Calculated properties

- Bi$_{2}$SSe$_{2}$(010) surface [Pnma], slab thickness = 6.1 Å: hybrid DFT (HSE06) mean distance to the closest neighbouring atom 2.611 Å, separation of the film's two opposite outermost atomic planes 4.536 Å, shortest nearest-neighbor distance 2.524 Å
- VNiO$_{4}$(110) surface [C2/c], slab thickness = 4.5 Å: DFT (r2SCAN) mean distance to the closest neighbouring atom 1.785 Å, separation of the film's two opposite outermost atomic planes 2.045 Å, shortest nearest-neighbor distance 1.723 Å
- Fe$_{2}$Si(10$\bar{1}$0) surface [P$\bar{6}$2m], slab thickness = 22.2 Å: DFT (r2SCAN) mean distance to the closest neighbouring atom 2.342 Å, separation of the film's two opposite outermost atomic planes 20.44 Å, shortest nearest-neighbor distance 2.259 Å
- PdTa$_{5}$(010) surface [Cmmm], slab thickness = 20.2 Å: DFT (r2SCAN) mean distance to the closest neighbouring atom 2.764 Å, separation of the film's two opposite outermost atomic planes 17.97 Å, shortest nearest-neighbor distance 2.722 Å
- Al$_{4}$Cu$_{2}$Ag(0001) surface [R$\bar{3}$m], slab thickness = 15.3 Å: DFT (r2SCAN) mean distance to the closest neighbouring atom 2.633 Å, separation of the film's two opposite outermost atomic planes 13.04 Å, shortest nearest-neighbor distance 2.530 Å
- Sn$_{4}$Pt$_{2}$Ir(11$\bar{2}$0) surface [R$\bar{3}$m], slab thickness = 10.6 Å: DFT (r2SCAN) mean distance to the closest neighbouring atom 2.647 Å, separation of the film's two opposite outermost atomic planes 8.987 Å, shortest nearest-neighbor distance 2.599 Å
- FeTaGe(10$\bar{1}$0) surface [P$\bar{6}$2m], slab thickness = 5.4 Å: DFT (PBEsol) mean distance to the closest neighbouring atom 2.481 Å, separation of the film's two opposite outermost atomic planes 4.047 Å, shortest nearest-neighbor distance 2.380 Å
- ZnPt$_{2}$Ge$_{2}$, (11$\bar{2}$0) thin film, around 9 Å in thickness, indices relative to the ordered structure's axes, outermost Pt exchanged for Ni: DFT (PBEsol) mean distance to the closest neighbouring atom 2.436 Å, thickness between the outermost atoms 6.405 Å, separation between a replacement atom and the closest atom in the rest of the thin film 2.355 Å
- AlV$_{4}$C$_{2}$P(11$\bar{2}$0) surface [P$\bar{6}$m2], slab thickness = 4.4 Å: DFT (r2SCAN) mean distance to the closest neighbouring atom 2.086 Å, separation of the film's two opposite outermost atomic planes 3.773 Å, shortest nearest-neighbor distance 1.932 Å
- Ni$_{8}$Co$_{4}$Mn(100) surface [C2/m], slab thickness = 3.9 Å: DFT (r2SCAN) mean distance to the closest neighbouring atom 2.363 Å, separation of the film's two opposite outermost atomic planes 3.402 Å, shortest nearest-neighbor distance 2.268 Å
- AlTi$_{2}$(100) surface [Pnma], slab thickness = 10.2 Å: DFT (r2SCAN) mean distance to the closest neighbouring atom 2.740 Å, separation of the film's two opposite outermost atomic planes 8.739 Å, shortest nearest-neighbor distance 2.692 Å
- AlCu$_{4}$Y$_{5}$(110) surface [P4/mmm], slab thickness = 7.3 Å: DFT (r2SCAN) mean distance to the closest neighbouring atom 2.918 Å, separation of the film's two opposite outermost atomic planes 5.034 Å, shortest nearest-neighbor distance 2.772 Å